First-principles data

| formula | symmetry | functional | result |
|---|---|---|---|
| monoclinic Hf1 I7 In3 | Cm | r2SCAN+rVV10 | In 5s electron count per atom (filled states) 1.9; indium 5s band centre (filled states only, valence band top at zero) -3.19 eV; In 5p electron count per atom (filled states) 1.0; Hf 5d electron count per atom (filled states) 2.7; I 5p electron count per atom (filled states) 5.2; iodine 5p band centre (filled states only, valence band top at zero) -2.47 eV |
| monoclinic C7H6N4NiS2 | P2_1/c | r2SCAN+rVV10 | B/G ratio 2.69; P-wave velocity VP 4.03 km/s; shear-wave speed cs 2.01 km/s; average acoustic velocity 2.25 km/s; ΘD 284 K; theoretical minimum κL 0.80 W/(m·K) |
| Ta6VW | Cmmm | DFT-r2SCAN | DOS at EF with SOC 1.02 per eV per atom; atomization energy per atom with SOC 7.17 eV/atom |
| Ca2Ru2O7 | Fd-3m | DFT-r2SCAN | compression modulus 168 GPa |
| monoclinic Mn1 Nb2 S6 | C2/m | r2SCAN+rVV10 | Mn 3d electron count per atom (filled states) 5.4; manganese 3d band centre (filled states only, valence band top at zero) -3.15 eV; Nb 4d electron count per atom (filled states) 3.9; S 3p electron count per atom (filled states) 4.4; sulfur 3p band centre (filled states only, valence band top at zero) -3.18 eV |
| Ca3AlN3 | Cmcm | DFT-r2SCAN | Al–N nearest-neighbor distance 1.83 angstrom; Ca–N nearest-neighbor distance 2.32 angstrom |
| monoclinic La1 Lu3 S6 | P2_1/m | DFT-r2SCAN | C44 43.5 GPa; C55 39.3 GPa; C66 31.3 GPa; C15 2.0 GPa; C25 -0.5 GPa; C35 -10.6 GPa |
| hcp rhodium | P6_3/mmc | DFT-r2SCAN | wavelength of the reflectance dip 490 nm; reflectance at the local minimum of the reflection spectrum 73 % |
| CoPtSi4 | R-3m | DFT-r2SCAN | wavelength of the reflectance dip 610 nm; reflectance at the local minimum of the reflection spectrum 34 % |
| monoclinic P4 S3 Sc8 | C2/m | DFT-r2SCAN | Sc 3d PDOS at EF (states/eV/Sc atom) 0.69; P 3p PDOS at EF (states/eV/P atom) 0.069; S 3p PDOS at EF (states/eV/S atom) 0.061 |
| AgBSe2 | Pna21 | r2SCAN + spin-orbit coupling | spin-splitting energy ΔE (VB) 10 meV; VB spin-splitting coefficient α 0.21 eV Å; CB spin splitting 0.00 meV |
| triclinic C16H32CoN6O14 | P-1 | r2SCAN+rVV10 | mean Bader effective charge QB of N -0.54 e; mean Bader effective charge QB of H 0.43 e; mean Bader effective charge QB of Co 1.44 e; mean Bader effective charge QB of C 0.36 e; mean Bader effective charge QB of O -1.27 e |
| tetragonal Au5 Sc4 Ti1 | P4/mmm | DFT-r2SCAN | Sc 3d PDOS at EF (states/eV/Sc atom) 0.72; Ti 3d PDOS at EF (states/eV/Ti atom) 1.08; Au 5d PDOS at EF (states/eV/Au atom) 0.093 |
| CaCeFeN3 | P21/m | r2SCAN shifted to the HSE06 gap | calculated absorption threshold measured from the band-gap energy 0.05 eV; lowest photon energy with direct absorption coefficient α_dir ≥ 10 μm⁻¹ 1.39 eV; coefficient of direct absorption for 589 nm light 18 per μm; η_max of an ideal 0.5 μm thick solar cell (direct transitions only) 29.4 % |
| triclinic Ba1 Br8 Fe2 K1 | P1 | DFT-HSE06 | calculated Eg 1.69 eV |
| monoclinic B1 Li1 Rb2 S3 | C2 | r2SCAN+rVV10 | me* (DOS) 4.8 m0; effective density of states in the conduction band at 300 K 2.6e+20 cm^-3; energy separation between the two lowest conduction bands 0.11 eV; effective hole mass 5.0 m0; effective hole mass for density of states calculations 7.5 m0; effective valence band density of states (300 K) 5.1e+20 cm^-3 |